DFT results

crystal & space group & method & result \\
\hline
Rb2TaSCl5 & I4mm & r²SCAN+rVV10 & cohesive energy E$_c$ including the spin-orbit interaction 4.03 eV per atom \\
Mg3Ag4Ga2 & C2/m & DFT-r2SCAN & average Bader charge of Mg 1.57 e; average Bader charge of Ag -0.95 e; average Bader charge of Ga -0.46 e \\
tetragonal La$_2$Pd$_4$ZnSi$_3$ & No. 115 & DFT-r2SCAN & (ρλ)_max (worst transport axis) 28.4 ×10⁻¹⁶ Ω m² \\
matlockite-type samarium oxide chloride & - & DFT-r2SCAN & V$_{zz}$(O) 0.173 ×10²¹ V/m²; asymmetry parameter of the electric field gradient at O 0.00; magnitude of e²qQ/h at the O site 0.107 MHz; highest zero-field quadrupole resonance frequency of the O nuclei 0.032 MHz; V$_{zz}$(Cl) -0.39 ×10²¹ V/m²; asymmetry parameter of the electric field gradient at Cl 0.00 \\
orthorhombic CsNaTlAs & No. 44 & r²SCAN+rVV10 & effective hole mass along the crystallographic c axis 0.21 m_e; hole effective mass along the a axis 1.3 m_e; b-axis hole mass m$_h$,b 1.9 m_e \\
Y4IrPd3 & Pmm2 & DFT-r2SCAN & imaginary part of the dielectric constant due to interband transitions at 0.5 eV 33; imaginary part of the dielectric constant due to interband transitions at 0.75 eV 25; imaginary part of the dielectric constant due to interband transitions at 1 eV 21; imaginary part of the dielectric constant due to interband transitions at 1.25 eV 20; imaginary part of the dielectric constant due to interband transitions at 1.5 eV 23; imaginary part of the dielectric constant due to interband transitions at 2 eV 17 \\
KNaPdH4 & I-4m2 & r²SCAN shifted to the HSE06 gap & long-wavelength refractive index 1.77; high-frequency dielectric constant ε$_∞$ 3.15; optical constant n at 589 nm 1.84; long-wavelength birefringence 0.044; Δn at 589 nm 0.024; Abbe number 15 \\
tetragonal MnNi$_9$Ge$_2$ & No. 123 & DFT-r2SCAN & electronic density of states at the Fermi level N(E$_F$) 0.63 per eV per atom \\